Pt₂Sb₃(101̄0) surface (space group R3̄, #148); DFT-r2SCAN; E_vac − E_F: 4.67 eV
Ni₂BaGe₂(1 0 5) surface (space group I4/mmm, #139), no spin; r2SCAN+rVV10; E_vac − E_F: 2.95 eV
Ba4Au2Br (space group R-3m), (0001) surface; r2SCAN+rVV10; E_vac − E_F: 2.50 eV
AlCo(0 0 1) surface (space group Imma, #74); DFT-r2SCAN; E_vac − E_F: 4.89 eV
Re₃Nb₂Ta(5 1 1) surface (space group Cmmm, #65); DFT-r2SCAN; E_vac − E_F: 4.34 eV
Sn₆Ni₇Zr₆(0 0 1) surface (space group C222, #21); DFT-r2SCAN; E_vac − E_F: 3.83 eV
PdFe₃Zr₂(022̄1) surface (space group R3̄m, #166); DFT-r2SCAN; E_vac − E_F: 3.89 eV
Bi₃Sc₅(101̄2) surface (space group P6₃/mcm, #193); r2SCAN+rVV10; E_vac − E_F: 3.72 eV
Ta₃TiSi₂(1 0 0) surface (space group Cmmm, #65); DFT-PBEsol; E_vac − E_F: 4.59 eV
TaTiB₃(0 1 0) surface (space group Cmcm, #63); DFT-r2SCAN; E_vac − E_F: 4.41 eV
Al₄Au₃Zr₂(1 1 0) surface (space group Cmce, #64); DFT-r2SCAN; E_vac − E_F: 4.34 eV
Zn₂Ni₂Ge(011̄1) surface (space group P3̄m1, #164), no spin; DFT-r2SCAN; E_vac − E_F: 4.48 eV
SnGaLuBa₂O₃(1 0 2) surface (space group P4/nmm, #129); DFT-r2SCAN; E_vac − E_F: 2.25 eV
AlGa₄Mn(1 0 1) surface (space group I4/mcm, #140); DFT-r2SCAN; E_vac − E_F: 4.04 eV
AgPd₆Ca(2 0 1) surface (space group P4/mmm, #123); r2SCAN+rVV10; E_vac − E_F: 4.29 eV
CoFeMn(1 1 1) surface (space group P2₁/m, #11); DFT-r2SCAN; E_vac − E_F: 4.55 eV